{"compound": "the reaction SiH2I2* → SiH2I* + I* on Si-terminated PtSi(011) (axes b < a < c) precovered with 6.3 Cl per nm²", "system": "1.58 nm² cell", "method": "r²SCAN+rVV10//rev-vdW-DF2", "remark": "the same calculation in rev-vdW-DF2 missed its lab check on clean surfaces' barriers; the surface itself rearranges; the barrier may be too high, as the path starts above the reactants' lowest state; the layer rearranges into a higher form than its reference, and a lower one may exist", "forward activation barrier from the adsorbed reactant [eV]": 1.47, "reverse activation barrier from the separately adsorbed products [eV]": 1.12}
{"compound": "L12 TiIr3", "space_group": "Pm-3m", "method": "HSE06", "remark": "not checked against measurements", "total Fermi surface area, summed over both spins [Å⁻²]": 32.4, "average carrier speed at the Fermi level [×10⁵ m/s]": 7.39, "N(EF) [states/(eV atom)]": 0.453}
{"compound": "polar orthorhombic HfO2 (space group 29) with a cation-site Ce fraction of 6.25%", "system": "in-plane cell vectors of the polar phase's (001) plane scaled by 0% biaxial strain, own orientation of lowest energy, one special quasi-random Hf30Ce2O64 cell", "method": "r²SCAN+rVV10", "volume per cation site [Å³]": 33.61, "average biaxial film stress σf (compressive negative) [GPa]": 0.0}
{"compound": "isolated Cr atom on defective free-standing ML 1T-PtS2 (one V_S, upper S sublayer)", "system": "at the top of the penetration barrier", "method": "r²SCAN+rVV10", "atom height above the monolayer mid-plane [Å]": 0.36, "electrons lost by Cr according to Bader charge analysis [e]": 1.16, "site-projected moment of Cr (Hirshfeld scheme) [μ_B]": 2.90, "total magnetisation [μ_B]": 2, "d_min(Cr–Pt) [Å]": 2.34, "d_min(Cr–S) [Å]": 2.34}
{"compound": "CCHCH2CC(ads) → CCH2CHC(ads) + C(ads) on Ir(111)", "method": "RPBE//rev-vdW-DF2", "forward activation barrier from the adsorbed reactant [eV]": 1.24}
{"compound": "polar orthorhombic (Pca21) ZrO2 with Y on 6.25% of the cation sites and Ta on 6.25% of the cation sites", "system": "(001) film at 0% biaxial strain, one quasi-random Zr28Y2Ta2O64 cell, uniform polarization reversal with the polar and spacer layers swapping roles", "method": "LDA", "remark": "the same calculation in r2SCAN+rVV10 missed its lab check; real films switch at far lower fields", "intrinsic coercive field from max. dE/dP along the path, forward switching [MV/cm]": 9.2, "intrinsic coercive field from the maximum slope of the switching path, backward [MV/cm]": 9.8}
{"compound": "free-standing α-Ga2O3(01-12) thin film (corundum, R-3c, 4 cation layers)", "system": "orientation given in the axes of a 5.0 × 5.0 × 13.4 Å cell, both faces clean", "method": "r²SCAN+rVV10", "remark": "the same calculation in HSE06 missed its lab check; the k-mesh can miss a band edge", "ionization energy (IE) from the bulk VBM to the mean vacuum level of the two faces [eV]": 7.21}
{"compound": "gaseous Ni(O)H", "system": "name: hydridooxonickel", "method": "ωB97M-V without VV10//ωB97X-D3(BJ)", "remark": "a ground state's spin is unsure", "net dipole moment [D]": 1.45}
{"compound": "gas-phase reaction ScF3 → ScF2 + F", "method": "ωB97M-V//PBE0-D3(BJ)", "remark": "not checked against measurements", "enthalpy of bond dissociation at 298 K [kJ/mol]": 656.5, "Gibbs free energy change of the reaction at 298 K and 1 bar [kJ/mol]": 616, "Gibbs free energy change of the reaction at 500 K and 1 bar [kJ/mol]": 587, "Gibbs free energy change of the reaction at 700 K and 1 bar [kJ/mol]": 559}
{"compound": "near-interfacial O_i defect in an a-Al2O3/a-InGaZnO4 stack", "system": "2.3 Å into the amorphous Al2O3 from interface 1, bonded to 1 Al + 1 In + 1 O at charge +1, bonded to 2 Al + 1 In at charge -2", "method": "r2SCAN", "remark": "one site in one model; a metastable level in HSE06; the glass itself may hold the carrier; includes a wider rearrangement of the stack; the defect moves or rebonds away from this site; not converged with the cell's size; the same calculation in HSE06 missed its lab check", "(0/-1) charge transition level above the VBM of amorphous InGaZnO4 [eV]": 0.67, "(-1/-2) charge transition level above the VBM of amorphous InGaZnO4 [eV]": 0.77}
{"compound": "amorphous In-Ga-Zn oxide (In:Ga:Zn = 2:1:1)", "system": "In atom (bonded to 5 O; 2.68 Å from the defect) at interstitial H (charge +1; as a hydroxyl; nearest metals Zn at 2.5 Å, In at 2.7 Å, In at 2.8 Å, In at 3.2 Å and In at 3.2 Å)", "method": "r2SCAN", "remark": "not checked against measurements; a learned potential made the glass; without the cell's charged background, about 0.2 eV higher per unit of positive charge; with the core hole its sign may differ", "initial-state In 1s core-level shift (CLS) from the mean In binding energy in the defect-free film [eV]": 0.50, "initial-state In 1s core-level shift (CLS) from the same atom's binding energy in the pristine structure [eV]": 0.16}
{"compound": "a shorted capacitor of polar (Pca21) Hf0.5Zr0.5O2 (001) between Si-ended CoSi2(001) electrodes", "system": "8 cation planes thick, ordered alloy, fluorite-type CoSi2 strained to fit the film, abrupt single-domain model, polarization counted from cubic fluorite, with 1 O removed for each outermost cation at its top interface", "method": "PBEsol on r²SCAN+rVV10 geometries", "remark": "not checked against measurements; the electrode is strained by up to 5.1%; such voltages were far off in lab checks, mostly with the wrong sign", "built-in voltage Vbi (top minus bottom electron barrier, D = 0) [V]": -0.41}
{"compound": "m-ZrO2", "system": "zirconium-site iron (Fe_Zr), ground-state configuration in each charge state", "method": "r2SCAN", "remark": "the spin is unsure; the supercell may bias an open shell's anisotropy; not checked against measurements", "formation energy sensitivity to equibiaxial tensile strain in the (001) plane for the defect with charge 0, ∂E_form/∂ε [meV/%]": 115, "slope of defect formation energy vs. axial tensile strain, uniaxial stress in the [100] direction, q = 0 [meV/%]": 17}
{"compound": "α-quartz GeO2", "space_group": "P3121", "system": "copper in an interstitial position (Cu_i)", "method": "HSE06", "remark": "a lower state may be missing; a further charge may be stable; this method missed its lab check", "most positive stable charge state [e]": 2, "lower limit of the stable charge states [e]": 0.00}
{"compound": "P substituting for Cu at the Σ5 (310)[001] symmetric tilt grain boundary in θ-CuAl2", "system": "substituting for Cu on the boundary plane, one solute atom per 0.91 nm²", "method": "r2SCAN", "remark": "not checked against measurements", "solute segregation energy, referenced to a substitutional site in bulk CuAl2 (negative values favour segregation) [eV]": 0.13}
{"compound": "reaction RuOF4(g) + 3 CO(g) → Ru(s) + 2 CF2O(g) + CO2(g)", "method": "optB88-vdW//rev-vdW-DF2", "remark": "this method missed its lab check, putting depositions too far uphill", "ΔE_elec of reaction [eV]": -5.03, "reaction free energy ΔG(T = 200 °C, pi = 1 bar for each gas) [eV]": -3.95, "reaction free energy ΔG(T = 300 °C, pi = 1 bar for each gas) [eV]": -3.76, "reaction free energy ΔG(T = 400 °C, pi = 1 bar for each gas) [eV]": -3.57}
{"compound": "amorphous phase of In-Ga-Zn-O with 2:1:3 cation stoichiometry", "system": "O atom (bonded to 2 In and 1 Ga; 2.61 Å from the defect) at interstitial H (charge -1; as H on metal; nearest metals Ga at 1.6 Å, Ga at 2.0 Å, Zn at 2.6 Å, Zn at 3.1 Å and In at 3.3 Å)", "method": "r2SCAN", "remark": "not checked against measurements; a learned potential made the glass; usually not the lowest form at this charge; without the cell's charged background, about 0.2 eV higher per unit of positive charge; with the core hole its sign may differ", "initial-state O 1s core-level shift (CLS) from the mean O binding energy in the defect-free film [eV]": -0.44, "initial-state O 1s core-level shift (CLS) from the same atom's binding energy in the pristine structure [eV]": -0.15}
{"compound": "gas-phase ion-pair formation e⁻ + SiEtCl → SiEt⁺ + Cl⁻ + e⁻", "method": "B2GP-PLYP-D3(BJ)//ωB97X-D3(BJ)", "remark": "not checked against measurements", "thermochemical onset at 0 K [eV]": 7.75}
{"compound": "gas-phase dissociation GaCl3(NCMe) → GaCl2(NCMe) + Cl", "system": "NCMe: acetonitrile", "method": "ωB97M-V//ωB97X-D3(BJ)", "remark": "not checked against measurements", "bond dissociation energy at 0 K [eV]": 4.43}
{"compound": "the gas-phase ion-pair formation e⁻ + RhH(CO)2 → Rh(CO)2⁺ + H⁻ + e⁻", "method": "ωB97M-V//ωB97X-D3(BJ)", "remark": "not checked against measurements; a ground state's spin is unsure", "thermochemical onset at 0 K [eV]": 9.82}
{"compound": "the gas-phase reaction Te(NEt2)2 → Te(NHEt)(NEt2) + C2H4", "method": "transition-state theory on r²SCAN-D4//PBE0-D3(BJ)", "remark": "not checked against measurements", "log10 of the high-pressure-limit rate constant in s⁻¹ at 200 °C": -13.0, "log10 of the high-pressure-limit rate constant in s⁻¹ at 300 °C": -8.4, "log10 of the high-pressure-limit rate constant in s⁻¹ at 400 °C": -5.2}
{"compound": "adsorbate-free Si(001)-(2×1) strained biaxially by +3.0% in the surface plane", "system": "reaction Te (adatom) + Si (top layer) → Te (top layer) + Si (adatom) (an adatom's exchange into the top layer), 2.51 nm² supercell", "method": "r²SCAN+rVV10", "remark": "a bare dimer is flat rather than buckled in some state; its electronic state is in doubt; on this stretched face a flat dimer may be lower", "zero-point correction to the activation barrier, from the start of the path [eV]": -0.04}
{"compound": "the aqueous half-reaction [CeF(H2O)7]³⁺ + e⁻ ⇌ [CeF(H2O)7]²⁺", "method": "ωB97M-V/SMD//B3LYP-D4 with 12 explicit outer waters", "remark": "the method's mean absolute error on like measurements is 0.19 V; a structure keeps a stray imaginary mode", "standard reduction potential vs. SHE [V]": 1.88}
{"compound": "CaF2", "space_group": "Fm-3m", "system": "fluorine-site sulfur (S_F)", "method": "DD-RSH-CAM", "remark": "the host's gap may be too wide; this method missed its lab check", "charge-state transition level (3+/+) referenced to the VBM [eV]": 5.32, "charge-state transition level (3+/+) under the CBM [eV]": 8.02, "charge-state transition level (+/0) referenced to the VBM [eV]": 6.58, "charge-state transition level (+/0) under the CBM [eV]": 6.76, "charge-state transition level (0/-) referenced to the VBM [eV]": 7.58, "charge-state transition level (0/-) under the CBM [eV]": 5.76}